First-principles data

formula, symmetry, system, theory, remark, result
Al₄RhIr₂, R3̄m, -, PET-OMat-S (machine-learned potential), -, lowest q = 0 optical phonon frequency ν_opt (minus sign if imaginary) 93.13 cm⁻¹
FeS, P-6m2, at 6 GPa, MS1, not the ground state, magnetization M 1.5 Bohr magnetons per atom
HgAg₂SiSTe₃, Cm, -, MS-PBEl, -, me* 0.12 m₀
IrScBaO₆, P312, -, BLYP, -, density of states within about 0.2 eV of the Fermi energy 0.605 states/eV per atom; electron spin polarization in an energy window around EF 81.32 %; maximum site-projected spin moment 0.983 Bohr magnetons
In₂Rh₄CaBa, P2/m, biaxially strained by +1.2% in the (001) plane, GGA-PBEsol, -, density of states within about 0.2 eV of the Fermi energy 0.751 states/eV per atom; E(ε) − E(0) 2.266 meV/atom; half-trace of the in-plane stress tensor (compression negative) 1.302 GPa
Co₅Ru₄, I4/mmm, -, GAM, -, ΔEf 0.2 eV atom⁻¹
CoInS₂, R3̄m, using the AuCoS₂ cell parameters, HSE, -, computed band gap Eg 0.0 eV
Ni₅PtCoMn₃, Pm, -, GGA-PBEsol, -, density ρ 10.22 g/cm3; mean NN distance 2.472 Å; lattice parameter along the a axis 6.187 Å; b 2.601 Å; c 7.414 Å; β (conventional cell) 104.1 degrees
Al₃Ga₅TeSe₇, P3m1, biaxially strained by -2.25% in the (0001) plane, HSE06+D3, -, lattice parameter along the a axis 3.707 Å; c 33.76 Å; density ρ 4.587 g/cm3; mean NN distance 2.449 Å; shortest Te–X distance (X in the first shell) 2.576 Å; longest center-to-vertex distance in the Te coordination polyhedron 2.576 Å
CH₄N₂Se, Pmc2₁, -, HSE06+D3, -, me* 1.77 m₀
C13P2, R-3m, -, PET-MAD-S 1.6 (machine-learned potential), -, compression modulus 356 GPa
Pd₂SnTe₃Se₃, P3m1, -, MACE-MPA-0 (machine-learned potential), -, VRH shear modulus G 13.85 GPa; VRH-averaged elastic modulus E 36.06 GPa; C11 81.25 GPa; C12 34.39 GPa; C13 19.81 GPa; C33 23.92 GPa